First-principles data

Formula	Case	Method	Hirshfeld partial charge on the Ru atom of the first reactant [e]
the gas-phase oxidative addition Ru(PhEt) + PH3 → RuH(PhEt)(PH2)	PhEt: ethylbenzene	ωB97X-V	0.20